FeVS2Se2 [P-6m2]
functional: DFT-LDA
DOS within ~0.2 eV of EF: 0.776 states/eV per atom
near-EF spin polarization: -5.63 %
maximum local spin moment: 1.687 μB

goethite (HFeO2) [Pnma]
functional: DFT (PBE)
remark: not the ground state
maximum local spin moment: 3.566 μB
expt.: ordered moment = 4 μB (α (goethite), for Fe)

Al3As2Sb [P3m1], +1% (0001) biaxial strain
functional: DFT (PBEsol)
strain energy: 2.092 meV per atom
average in-plane stress (tensile positive): 1.362 GPa

pyrochlore Lu2Ti2O7, -2% (001) biaxial strain
functional: DFT (PBE)
strain energy: 11.32 meV per atom
average in-plane stress (tensile positive): -8.014 GPa

NaScMn2O6 [I-42m]
functional: MACE-MPA-0 (machine-learned potential)
remark: not the ground state
lowest zone-center optical phonon frequency (negative if imaginary): -258.9 cm⁻¹

InGaP2 [P3m1], P3m1 atomic arrangement with 12% mixed pairs
functional: DFT-LDA
formation energy from the elements: -0.27 eV per atom

Al4P3As [Amm2]
functional: PBE0@PBE
theoretical lowest direct bandgap: 2.746 eV

La2AgAl [P4/mmm], 6 GPa
functional: DFT-LDA
mean magnitude of the group velocity on the Fermi surface: 3.492 10⁵ m/s

PtPdTe2Se2 [Pm], 1.5 GPa
functional: DFT (PBE)
theoretical band gap Eg: 0.00 eV

Pb2Ge [Fm-3m]
functional: DFT (PBE)
volume: 31.2 Å³ per atom

Co3NiGeSi3 [Pm]
functional: SevenNet-l3i5 (machine-learned potential)
remark: doubtful: it relaxed to a cell whose proportions differ from the given one's by over 8%
bulk modulus B: 168 GPa

Y2OSe2, sheet, on the lattice of Bi2OSe2
functional: hybrid DFT (HSE06)
theoretical band gap Eg: 1.21 eV

IrAg3N [Pm-3m]
functional: SevenNet-0 (machine-learned potential)
polycrystalline longitudinal sound velocity: 3.826 km s⁻¹
polycrystalline transverse sound velocity: 1.437 km s⁻¹
ΘD (elastic): 194.8 K

LiBiTi2O6 [P4/mmm]
functional: DFT (r2SCAN)
formation energy from the elements: -2.55 eV per atom

Li2SbNbO6 [R3]
functional: DFT (PBEsol)
remark: doubtful
directionally averaged hole effective mass (harmonic mean): 2.078 mₑ

BiSbS3, 2D sheet, uniaxially strained in-plane by +1.5%, normal to a shortest lattice vector
functional: HSE06@PBE
theoretical band gap Eg: 1.29 eV

InAlSb2 [P-4m2]
functional: DFT (PBE)
lowest zone-center optical phonon frequency (negative if imaginary): 51.30 cm⁻¹

SrZnO2 [P3m1], 0.5 GPa
functional: rigid-ion Morse (force field)
remark: doubtful: it relaxed to a cell whose proportions differ from the given one's by over 8%
C11: 71.29 GPa
C12: 51.14 GPa
C13: 58.34 GPa
C33: 177.0 GPa
C44: -20.90 GPa

ScAlN2 [C2/m], +3% (001) biaxial strain
functional: CHGNet 0.3.0 (machine-learned potential)
strain energy: 17.59 meV per atom
average in-plane stress (tensile positive): 8.861 GPa

K2AgVS4 [Fddd]
functional: revPBE
directionally averaged hole effective mass (harmonic mean): 1.476 mₑ

SnSSe, 2D sheet, constrained to the TiSSe lattice
functional: DFT (r2SCAN)
remark: doubtful
E_vac − E_CBM: 4.45 eV

GeS, sheet
functional: DFT-LDA
ionization potential (IP): 5.15 eV

MnSe [R-3m], +1% (0001) biaxial strain
functional: hybrid DFT (HSE06)
theoretical band gap Eg: 2.57 eV
expt.: unstrained MnSe (NaCl type, Fm-3m): band gap = 2.5 eV

ScB7P8 [P-6m2]
functional: PBE+D3(BJ)
formation energy from the elements: 0.27 eV per atom